| Compound | System | Theory | Fermi contact hyperfine coupling a_iso of ¹⁷O [MHz] | Electron–nuclear dipolar coupling constant T for ¹⁷O (A∥ = A_iso + 2T) [MHz] | ¹⁷O NQCC [MHz] | Voronoi atomic spin population ρ [electrons] |
|---|---|---|---|---|---|---|
| monoclinic HfO2 | Lu–Ti complex (Lu_Hf–Ti_Hf), charge +1, spin 1, about C1 symmetry, nucleus: O with 3 Hf at 2.03 to 2.16 Å, 4.04 Å from the atom with the most spin | PBEsol on HSE06 geometries | -4.74 | -6.68 | -1.37 | 0.100 |